Formula	Symmetry	System	Method	Remark	Result
rock-salt ScAs	Fm-3m	-	WC	-	electronic DOS in a window of about ±0.2 eV centered on the Fermi energy 0.137 states/eV per atom; directionally averaged bare plasma frequency 3.110 eV; direction-averaged ρλ 37.76 10⁻¹⁶ Ω m²
LuCu2Si2	I4/mmm	with the lattice vectors of CaCu2Si2	PBE	-	electronic DOS in a window of about ±0.2 eV centered on the Fermi energy 0.237 states/eV per atom
ordered Mo0.5W0.5C	P-3m1	-	PBE+SOC	-	electronic DOS in a window of about ±0.2 eV centered on the Fermi energy 0.294 states/eV per atom; average vF 3.337 10⁵ m/s
AgGa	P-6m2	-	PBE+D3	doubtful	electronic DOS in a window of about ±0.2 eV centered on the Fermi energy 0.251 states/eV per atom